Calculated properties

PET-OMat-S (machine-learned potential) gives Mg1 S1 Se4 Zn4 (R3m, rhombohedral) (remark: without LO-TO splitting) a top optical phonon of 326 cm⁻¹.

r²SCAN predicts that Y2Co2Te (P-6m2) (remark: doubtful) has a bulk modulus of 83 GPa.

GGA-PBEsol gives Ag1 Ba2 Cu1 (R3m, rhombohedral) ((11-20) biaxial strain, ε = -3%) a theoretical band gap of 0.00 eV.

r²SCAN predicts that Mg5Ag (R32) has a volume of 20.7 Å³ per atom.

OFR2 predicts that Co2 Mo3 Ni1 (P-6m2, hexagonal) has a volume of 12.9 Å³ per atom.

r²SCAN gives CsHO (Cmc21) (+1.5% biaxial strain in the (001) plane) a lattice constant a of 4.398 Å, a lattice constant b of 11.59 Å, a lattice constant c of 4.432 Å, a density of 4.410 g/cm³, a mean distance to the nearest neighbour of 1.652 Å and a shortest distance from H to its first shell of neighbours of 0.971 Å.

rVV10 predicts that SNF (P-421c) has a lowest optical phonon at the zone centre (negative if imaginary) of 48.50 cm⁻¹.

r²SCAN predicts that Bi1 In1 Te2 (C2/m, monoclinic) has a shear modulus (Hill average) of 8.52 GPa, a Young's modulus (Hill average) of 23.29 GPa, a highest zone-centre vibration of the computed cell of 159.0 cm⁻¹, a Poisson's ratio (Hill average) of 0.367, a longitudinal speed of sound in a polycrystal of 2.536 km/s and a transverse speed of sound in a polycrystal of 1.162 km/s.

r²SCAN gives BaAlSn (P-6m2) (remark: without LO-TO splitting) a top optical phonon of 310 cm⁻¹.

r2SCAN+rVV10+SOC predicts that Ba1 Br8 Pb2 Sr1 (P-1, triclinic) has a volume of 36.9 Å³ per atom.

MACE-MPA-0 (machine-learned potential) predicts that LiYAuIn (F-43m) has a volume of 20.3 Å³ per atom.

r2SCAN+SOC predicts that Al1 Ir1 Zn2 (I-4m2, tetragonal) has an energy of formation of -0.42 eV per atom.